First-principles data

Formula; Space group; Functional; Result
C24H28N4O4; P-1; r2SCAN+rVV10 shifted to the HSE06 gap; "long-wavelength refractive index 1.77; high-frequency dielectric constant ε_∞ 3.15; real part of the complex refractive index at 589 nm 1.83; double refraction at long wavelengths 0.350; birefringence at 589 nm 0.416; V_d 17"
Ta4Nb5W; P4/mmm; r2SCAN meta-GGA; "L* 76; a* (CIELAB colour) 1; yellowness (b*) -2; CIE 1976 a,b chroma 2"
TiRh6Ir; Fm-3m; r2SCAN meta-GGA; bulk modulus B_0 281 GPa
Ni3Pt; P63/mmc; HSE06 hybrid DFT; calculated E_gap 0.00 eV
Rb2LiVF6; Fm-3m; r2SCAN+U; calculated direct gap E_g^dir 1.86 eV
SrMg4Pt2; P42/mnm; r2SCAN meta-GGA; "mean Bader effective charge Q_B of Sr 1.38 e; mean Bader effective charge Q_B of Mg 1.40 e; mean Bader effective charge Q_B of Pt -3.50 e"
KPa2S5; Immm; r2SCAN+rVV10; E_f -1.85 eV atom⁻¹
NaTlTcBr6; P-31c; r2SCAN+rVV10; "Tl 6s orbital occupancy per atom 1.9; VBM-referenced center of mass of the occupied Tl 6s partial DOS -3.65 eV; Tl 6p orbital occupancy per atom 0.8; Tc 4d orbital occupancy per atom 5.3; VBM-referenced center of mass of the occupied Tc 4d partial DOS -3.11 eV; Br 4p orbital occupancy per atom 5.4"
TlNb3VCl11; Pnma; HSE06 hybrid DFT; "magnitude of the largest V magnetic moment within atomic spheres 2.46 μB; magnitude of the largest Nb magnetic moment within atomic spheres 0.21 μB"
C5H5Cl2CuNO; P21/c; r2SCAN+rVV10 shifted to the HSE06 gap; "energy at which direct absorption first reaches 1 per micrometre 3.18 eV; calculated onset energy in excess of the band gap E_g 0.02 eV; energy at which direct absorption first reaches 10 per micrometre 3.23 eV; direct absorption coefficient at 589 nm 0.00 per μm; η_max of an ideal 0.5 μm thick solar cell (direct transitions only) 2.5 %"
AmS2Cl2; C2/m; r2SCAN+rVV10; "m_h* along [101] 0.95 m_e; m_h* along [10−1] 12 m_e; hole effective mass along b 15 m_e"
KHgFe2I8; P-1; r2SCAN+U+rVV10; magnetic moment 0.00 Bohr magnetons per atom